Computed values

DFT-r2SCAN gives an O atom (bonded to 2 In and 1 Ga; 3.96 Å from the defect) at interstitial H (charge +1; as a hydroxyl; nearest metals In at 2.6 Å, Ga at 2.8 Å, In at 2.8 Å, Ga at 3.0 Å and Ga at 3.0 Å) in amorphous indium-gallium oxide (1:1 In:Ga) (remark: such values missed their lab check; a learned potential made the glass) a ¹⁷O quadrupolar coupling constant C_Q of 5.38 MHz and an EFG tensor asymmetry of 0.16. HSE06 on r2SCAN geometries predicts that an O atom (bonded to 2 In, 1 Ga and 1 Zn; to 1 In, 1 Ga and 1 Zn without the defect; 3.61 Å from the defect) at interstitial H (charge +1; as a hydroxyl; nearest metals Zn at 2.5 Å, Zn at 2.5 Å, In at 2.6 Å, In at 2.8 Å and In at 3.1 Å) in amorphous InGaZnO4 (remark: such values missed their lab check; a learned potential made the glass; includes a lasting rearrangement of the glass) has a ¹⁷O quadrupolar coupling constant C_Q of 2.74 MHz. LAK on r2SCAN geometries gives an O atom (bonded to 2 In and 1 Ga; 3.34 Å from the defect) at an O vacancy holding one H (charge -1; as H on metal; the missing O was bonded to 2 In and 2 Zn; nearest metals In at 1.3 Å, In at 1.7 Å, In at 2.8 Å, Zn at 3.8 Å and Ga at 3.8 Å) in amorphous In-Ga-Zn-O (In:Ga:Zn = 3:1:2) (remark: such values missed their lab check; a learned potential made the glass; metals trap two of the electrons, and in HSE06 such forms are almost never as stable as charge +1) a ¹⁷O quadrupolar coupling constant C_Q of 4.51 MHz. HSE06 on r2SCAN geometries predicts that an O atom (bonded to 3 In and 1 Zn at 1.96 to 2.31 Å) in amorphous In-Ga-Zn-O (In:Ga:Zn = 2:1:1) (defect-free, quenched sample 6) (remark: such values missed their lab check; a learned potential made the glass) has a ¹⁷O quadrupolar coupling constant C_Q of 0.89 MHz. DFT-r2SCAN predicts that an O atom (bonded to 3 Ga; 3.63 Å from the defect) at an O vacancy holding one H (charge -1; as H on metal; the missing O was bonded to 3 Ga; nearest metals Ga at 1.8 Å, Ga at 1.9 Å, Ga at 2.4 Å, Ga at 3.3 Å and Ga at 3.6 Å) in amorphous Ga2O3 (remark: such values missed their lab check; a learned potential made the glass; metals trap two of the electrons, and in HSE06 such forms are almost never as stable as charge +1) has a ¹⁷O quadrupolar coupling constant C_Q of 7.08 MHz and an EFG tensor asymmetry of 0.28. DFT-r2SCAN gives an O atom (bonded to 3 In and 1 Ga; 2.79 Å from the defect) at an O vacancy holding one H (charge -1; as H on metal; the missing O was bonded to 2 In, 1 Ga and 1 Zn; nearest metals In at 1.5 Å, In at 1.8 Å, In at 2.6 Å, In at 2.8 Å and Ga at 3.4 Å) in amorphous In-Ga-Zn oxide (In:Ga:Zn = 2:3:1) (remark: such values missed their lab check; a learned potential made the glass; metals trap two of the electrons, and in HSE06 such forms are almost never as stable as charge +1) a ¹⁷O quadrupolar coupling constant C_Q of -3.52 MHz and an EFG tensor asymmetry of 0.70. DFT-r2SCAN gives an O atom (bonded to 2 In, 1 Ga and 1 Zn; 3.90 Å from the defect) at interstitial H (charge -1; as a hydroxyl; nearest metals Zn at 2.3 Å, Ga at 2.5 Å, In at 2.7 Å, In at 2.7 Å and In at 2.7 Å) in amorphous In-Ga-Zn oxide (In:Ga:Zn = 3:2:1) (remark: such values missed their lab check; a learned potential made the glass; it may ionize in a larger cell; metals trap two of the electrons, and in HSE06 such forms are almost never as stable as charge +1; includes a lasting rearrangement of the glass; the sign means little, as η is near 1) a ¹⁷O quadrupolar coupling constant C_Q of -1.20 MHz and an EFG tensor asymmetry of 0.91. LAK on r2SCAN geometries predicts that an O atom (bonded to 1 In and 2 Ga; 2.99 Å from the defect) at an O vacancy (charge 0; the missing O was bonded to 4 In; nearest metals In at 1.8 Å, In at 2.2 Å, In at 2.3 Å, In at 2.4 Å and Ga at 3.6 Å) in amorphous In-Ga oxide (In:Ga = 3:1) (remark: such values missed their lab check; a learned potential made the glass) has a ¹⁷O quadrupolar coupling constant C_Q of 5.73 MHz.